Computed values

1. Sb substituting Si at the Σ3 (111)[1-10] symmetric tilt GB in Fm3̄m fluorite NiSi2, solute concentration at the boundary of 1 atom/0.88 nm²: RPBE (remark: not checked against measurements) segregation energy from a substitutional site in bulk NiSi2 (negative if bound) (most stable site) -1.54 eV